crystal & case & functional & remark & initial-state Ga 1s binding-energy shift (relative to its element's mean in the defect-free film) [eV] & initial-state Ga 1s binding-energy shift (relative to the same atom without the defect) [eV] \\
\hline
amorphous InGaZnO4 (cooled at 3 K/ps) & Ga atom (with a share of the trapped electrons; neighbours O at 1.85, 1.88 and 1.96 Å; nearest metal In at 2.64 Å; 2.63 Å from the defect) at interstitial H (charge -1; as a hydroxyl; nearest metals Ga at 2.4 Å, Zn at 2.6 Å, Ga at 2.6 Å, In at 2.7 Å and In at 2.9 Å) & r2SCAN meta-GGA & not checked against measurements; a learned potential made the glass; metals trap two of the electrons, and in HSE06 such forms are almost never as stable as charge +1; includes a lasting rearrangement of the glass; without the cell's charged background, about 0.2 eV higher per unit of positive charge; with the core hole its sign may differ & 0.11 & 0.41 \\